Calculated properties

At the r2SCAN+rVV10 level, a 5-layer stack of WSe2 in AbA BaB CbC BcB CbC stacking (site order: bottom to top, uppercase = anion) (remark: not checked against measurements) shows a change in average atomic-site electrostatic potential from layer 4 to layer 5 (numbered from the bottom up) of -7.2 mV and a Δne transferred upwards from layer 4 to layer 5 of 0.10 ×10¹² cm⁻².

At the r2SCAN+rVV10 level, a 5-layer stack of WS2 in AbA CaC AcA CaC AcA stacking (site order: bottom to top, uppercase = anion) (remark: not checked against measurements) shows a change in average atomic-site electrostatic potential from layer 4 to layer 5 (numbered from the bottom up) of -7.0 mV and a Δne transferred upwards from layer 4 to layer 5 of 0.07 ×10¹² cm⁻².